First-principles data

Formula & Symmetry & System & Method & Surface energy [J/m2] \\
\hline
rhombohedral Te$_{2}$Se & R3m, rhombohedral & (11$\bar{2}$0) face, outermost layer half a layer of Te$_{2}$Se, subsurface Te$_{2}$Se & r2SCAN+rVV10 & 0.44 \\